Simulation summary

According to r2SCAN, Hf substituting for W in amorphous Ni55W45 (mean of the per-site values) (remark: this method missed its lab check; a learned potential made the glass; only 1 site gave a value; sites were chosen for an easy hop of the host's atom) has an excess activation energy of vacancy-mediated hopping over W's own (hop barrier difference less vacancy binding) of -0.97 eV.